DFT results

Compound	Symmetry	System	Functional	Remark	Result
CoNi2AgAl4	P4/mmm	neutral aluminum-on-cobalt antisite defect, 32-atom supercell	GGA-PBEsol	-	D(E) averaged from about 0.4 eV below to about 0.4 eV above EF 0.386 states/eV per atom; M_tot per cell 0.000 μ_B; largest on-site spin moment 0.000 μ_B
lanthanum aluminum germanide	P63/mmc	hafnium on the lanthanum site (site 1 of 2), 1-in-12 replacement	vdW-DF3-opt2	-	D(E) averaged from about 0.4 eV below to about 0.4 eV above EF 0.420 states/eV per atom
SnGe3O8	C2/m	neutral oxygen self-interstitial, vs. pure elements, 36 atoms/cell	r²SCAN	-	ΔEf 3.30 eV
Mg2OS	Pmmn	-	r²SCAN	-	unit-cell parameter a 3.526 angstrom; lattice parameter b 3.994 angstrom; lattice constant c 7.872 angstrom
Ag3AsS4	I-42m	(100) surface, 8.4 Å film	r²SCAN	-	ionisation energy 5.99 eV
GeSiO4	Pmmm	sulfur on the oxygen site (next to 3 Ge), 1-in-32 replacement	HISS	-	calculated widest band gap in the vicinity of the Fermi level 5.145 eV; calculated energy separation between the highest filled and lowest empty states 5.145 eV
LaFeSi2	Cmcm	(100) slab, d_slab = 8.2 Å	GGA-PBEsol	-	surface energy σ 1.75 J/m^2
Nb2WMo3	Cmmm	neutral niobium-on-tungsten antisite defect, vs. pure elements, 36 atoms/cell	r²SCAN	-	ΔEf -0.18 eV
W2MoVS8	Imm2	-	PBEsol+DMFT	-	largest long-lived d-shell local moment in the paramagnetic state 0.271 μ_B; largest instantaneous d-shell magnetic moment 1.791 μ_B
Mg2RhSi	P63/mmc	(10-10) slab, d_slab = 7.2 Å	DFT-LDA	doubtful: it includes the strain energy of another functional's geometry	surface energy σ 1.84 J/m^2
wurtzite indium(III) arsenide	-	mercury on the indium site, 1-in-18 replacement	GGA-PBEsol	doubtful	substitutional energy 1.08 eV
SnPS3	R-3	2D sheet, layer number N = 1	rev-vdW-DF2	-	cleaving energy 0.25 J/m^2